Simulation summary

Q: What does RPBE//rev-vdW-DF2 give for the decomposition of surface-bound CH₃CH₂CH₂ to surface-bound CH₃CH₂CH and hydrogen adatom on Ir(211) (remark: not checked against measurements)?
A: The reaction energy (each species adsorbed separately) is -0.50 eV.

Q: What does HSE06 ΔSCF on r²SCAN+rVV10 geometries give for an O atom (in a molecule with no bond to the surface; bonded to P; accepting 2 H bonds from O) of intact adsorbed BuPO3H2 on α-cristobalite SiO2(101) with 4.9 single silanols per nm² (coverage 0.61 per nm²) (remark: not checked against measurements)?
A: The core-level O 1s binding-energy shift (relative to O bonded to P in gaseous BuPO3H2) is 0.18 eV.

Q: What does PBEsol ΔSCF on HSE06 geometries give for an In atom (bonded to 5 O at 2.04 to 2.23 Å; 6.5 Å into the amorphous InGaZnO4 from the interface) in a stack of amorphous Al₂O₃ on an amorphous InGaZnO₄ substrate (remark: atoms' shifts narrowly missed their lab check; one small model of the interface)?
A: The core-level In 3d binding-energy shift (relative to the mean line inside the amorphous InGaZnO4) is 0.25 eV, the initial-state part of the In 3d shift (relative to the mean line inside the amorphous InGaZnO4) is 0.26 eV and the final-state (screening) part of the In 3d shift (relative to the mean line inside the amorphous InGaZnO4) is -0.01 eV.

Q: What does ωB97X-D3(BJ) give for gaseous CrO2HEt⁺ (doublet, rearranged, cation of: ethylhydridodioxochromium)?
A: The Hirshfeld charge on the Cr atom is 0.86 e, the least positive Hirshfeld charge on one O atom is -0.29 e, the most positive Hirshfeld charge on one O atom is -0.18 e, the Hirshfeld spin population on the Cr atom is 1.18, the lowest Hirshfeld spin population on one O atom is -0.13 and the highest Hirshfeld spin population on one O atom is 0.01.

Q: What does PBEsol give for the band of the symmetric Mo-O stretch of O bonded to Hf and Mo (mixed with the skeletal bend at Hf bonded to seven O; one mode per cell) at the reacting site after the step O-H* + MoO2Cl2 → O-MoO2Cl* + HCl on OH-covered monoclinic HfO₂(-111) (2.3 terminal OH nm⁻², 2.3 bridging OH nm⁻²) (1.3 nm² cell) (remark: the product may have lower forms)?
A: The mean length of the stretching bonds is 1.762 Å.

Task: estimate the optB88-vdW//rev-vdW-DF2 result for the reaction of Ni(acac)2* with O* to form Ni(CH₃C(O)CHC(CH₂)O)(acac)* and OH* on the Ni(111) surface (acac: acetylacetonate) (remark: this method puts whole depositions too far uphill).
Answer: reaction energy (each species adsorbed separately) -0.09 eV

Task: estimate the RPBE//rev-vdW-DF2 result for the decomposition of surface-bound CHCHCHC to surface-bound CCHCHC and hydrogen adatom on W(110) (remark: not checked against measurements).
Answer: reaction energy (each species adsorbed separately) -0.38 eV

Task: estimate the ωB97X-D3(BJ) result for gaseous PtH⁻ (singlet, anion of: platinum monohydride).
Answer: Pt-H distance 1.524 Å